a-InGaZnO4 cooled at a rate of 270 × 10¹² K/s, In atom (with a share of the trapped electrons; neighbours O at 2.22, 2.24 and 2.36 Å; nearest metal Ga at 3.05 Å; 2.69 Å from the defect) at interstitial H (charge -1; as a hydroxyl; nearest metals Zn at 2.5 Å, In at 2.5 Å, In at 2.7 Å, Zn at 2.7 Å and Zn at 2.8 Å) / LAK on r2SCAN geometries (remark: such values missed their lab check, which had only other elements; a learned potential made the glass; the structure isn't a minimum in HSE06; it may ionize in a larger cell; metals trap two of the electrons, and in HSE06 such forms are almost never as stable as charge +1; includes a lasting rearrangement of the glass) / quadrupole coupling C_Q of ¹¹⁵In: -283 MHz / field-gradient asymmetry η: 0.40